Calculated properties

orthorhombic Al₂₀Ga₃Nb₅Sc₂ (Cmmm)
functional: r²SCAN
compression modulus: 120 GPa

orthorhombic Ba₅P₉ (Fdd2)
functional: r²SCAN+rVV10
compression modulus: 44 GPa

BaSc2In2O (P4/mmm)
functional: r²SCAN
compression modulus: 65 GPa

rhombohedral C₄In₃Ta₆ (R3m)
functional: r²SCAN
compression modulus: 194 GPa